DFT results

Zn2Sn2AsP3 in C2
functional: G0W0 with spin-orbit coupling
calculated bandgap energy: 1.36 eV

orthorhombic ErNiAl4 in Cmcm, #63
functional: DFT (r2SCAN)
remark: 4f levels left out
calculated bandgap energy: 0.00 eV

monoclinic Ca2V3O8 in C2/m, #12
functional: r2SCAN+U+rVV10
remark: the magnetic order is undecided
maximum on-site magnetic moment: 0.81 μ_B
saturation magnetization: 0.23 T
lowest energy among non-FM spin configurations, referenced to FM: 0.4 meV per magnetic atom

tetragonal Cu3SiO4 in P4/n, #85
functional: r2SCAN+U
net spin moment: 0.00 μB per atom